With DFT-r2SCAN, we obtain for the (10-10) surface of Mn2Co3Ge (space group P-3m1) (3.5 Å film) a calculated energy gap of 0.00 eV.